Calculations on a Ga dangling bond (backed by two As and one O) with added Cl near the interface of Al2O3 on Ga-terminated GaAs(001) (0.7 Å into GaAs from interface 1 (cation-terminated top (001) face of GaAs, in contact with Al2O3)) with HSE06 (remark: one site in one model; the site was built around H, so may be tight; a lower structure may be missing; the passivant also bonds to other atoms; not checked against measurements) yield an energy gain on capture of a free Cl atom (positive if bound) without change of the charge state 0 of 3.50 eV, a Cl BE w.r.t. isolated atom (Fermi level at GaAs VB maximum, positive = bound) of 2.35 eV, an Eb vs. free Cl atom (EF = Ev + Eg/2 in GaAs, > 0 if bound) of 2.98 eV and a Cl binding energy relative to the gas-phase atom (positive when bound, electron chemical potential at the GaAs CBM) of 3.37 eV. Calculations on a substitutional Ir impurity at the Al site in In3AlAs4 (P-43m) (alloy with ordered site occupancies) with DD-RSH-CAM yield an Ir–As nearest-neighbour bond length for charge +2 of 2.36 Å, a Δr(Ir) from the lattice site, q = +2 of 0.01 Å, an Ir–As nearest-neighbour bond length for charge +1 of 2.38 Å, a Δr(Ir) from the lattice site, q = +1 of 0.09 Å, an Ir–As nearest-neighbour bond length for charge -1 of 2.43 Å and a Δr(Ir) from the lattice site, q = -1 of 0.01 Å. With r2SCAN with HSE06 band edges, we obtain for Mg on Al's site in Ga3AlP4 (P-43m) (an ordered alloy, in the growth that favours it most, with chemical potentials relative to the elements of -1.25 eV for Mg and -1.31 eV for Al) (remark: not checked against measurements) a charge-state -1 formation energy (EF at the VB maximum) of 1.70 eV and a formation energy with the Fermi level at midgap of 0.56 eV. Calculations on an O atom (bonded to 3 In; 3.59 Å from the defect) at an O vacancy holding two H (charge +2; as one H on metal and a hydroxyl; the missing O was bonded to 1 In, 2 Ga and 1 Zn; nearest metals Ga at 1.7 Å, Zn at 2.0 Å, In at 2.2 Å, Ga at 2.9 Å and In at 3.8 Å) in amorphous mixed oxide of indium, gallium and zinc in the atomic proportions 2:1:1 with LAK on r2SCAN geometries (remark: such values missed their lab check; a learned potential made the glass) yield a ¹⁷O quadrupole coupling C_Q (eQV_zz/h) of 5.18 MHz.